First-principles data

When the tin-fluorine pair (SnHf–FO) in monoclinic HfO2 (charge -1, on the O site with 3 Hf at 2.04 to 2.14 Å, atom: F with 2 Hf at 2.05 to 2.19 Å, 1 Sn at 2.38 Å and 2 O at 2.41 to 2.64 Å, part of the defect) is calculated with PBEsol ΔSCF on r2SCAN geometries (remark: such values missed their lab check, which had only other elements), the F 1s core-level shift with respect to F_O in the +1 charge state is -1.06 eV.

We ran rev-vdW-DF2 on Al(CH3CH(CH2)CH3)2(Me-amd)/IrAl(110) (Al/Ir-terminated) (Me-amd: N,N'-dimethylacetamidinate) (remark: this method missed its lab check) and found that its surface binding energy of the adsorbate, Eb (negative if bound) is -2.33 eV and its ΔEf [Al(s), CH4(g), NH3(g), H2(g) reference] is 6.12 eV.

When CH3* on Pt(111) (1.29 nm² cell) is calculated with rev-vdW-DF2, the eΦ at an adsorbate coverage of 6.2 per nm² is 4.86 eV, the layer-averaged Bader charge of the adsorbates at a surface density of 6.2 nm⁻² is -0.04 e, the eΦ at an adsorbate coverage of 7.8 per nm² is 4.75 eV, the layer-averaged Bader charge of the adsorbates at a surface density of 7.8 nm⁻² is -0.05 e, the eΦ at an adsorbate coverage of 9.3 per nm² is 4.72 eV and the layer-averaged Bader charge of the adsorbates at a surface density of 9.3 nm⁻² is -0.06 e.

We ran HSE06 on r2SCAN geometries on Sr-substituted ZnO (P63mc, Zn-site dopant fraction 2.78%, dopant concentration 1.2×10²¹ cm⁻³) (periodic array of neutral dopants, at the undoped r2SCAN lattice, no spin-orbit coupling) (remark: not checked against measurements) and found that its free-carrier-to-dopant ratio n_free/N_dop (carriers in host bands) is 0.00, its calculated energy gap of the pure host crystal is 2.514 eV and its calculated Eg between filled and empty bands (doped supercell, sampled k-points) is 2.587 eV.

When the hydrogen-aluminum pair (H_{i}–Al_{C}) in cubic diamond (C) (charge 0, Cs symmetry, local vibrational mode: the highest of 2, an asymmetric C-H-Al stretch) is calculated with r²SCAN, the deuterium isotopic shift Δν in the harmonic approximation (D substituted for the defect H) is -770.0 cm⁻¹, the H/D wavenumber ratio in the harmonic approximation on deuteration of the defect is 1.370 and the ¹²C→¹³C isotope shift of the harmonic frequency for one C atom 1.10 Å from the defect's H is -4.6 cm⁻¹.

When a gain peak (mostly the antisymmetric C-H stretch of CH3 bonded to C) in the infrared difference spectrum (after less before, reacting groups only, field normal to the surface, 20 cm-1 line width) of the step N-H* + Hf(MeCp)2Me(OMe) → N-Hf(MeCp)2(OMe)* + CH4 on β-Si3N4(0001) with 6.0 NH2 and 6.0 NH per nm² (1.5 nm² cell) is calculated with r2SCAN+rVV10 (remark: not checked against measurements; the product may have lower forms), the infrared intensity per cell of a single line as high as the gain peak is 8.7 km/mol.

When HfO2 in the tetragonal P42/nmc phase with 6.25% carbon substitution on the cation sublattice (stress-free, one quasi-random Hf30C2O64 cell) is calculated with GGA-PBEsol (remark: the same calculation in r2SCAN+rVV10 missed its lab check; the tetragonal cell is distorted, and is tetragonal only on average), the E − E_Pca2_1 is 26.1 meV per formula unit.

We ran HSE on a substitutional nitrogen impurity (N_O) in low-density (5.24 g cm⁻³) amorphous InGaZnO4 (at an O site originally bonded to Ga at 1.84 Å, Ga at 1.84 Å, Zn at 2.04 Å) (remark: a learned potential made the glass; not checked against measurements, and a related check on crystals missed; one site in one model) and found that its (+/-) CTL above the VBM is 1.71 eV.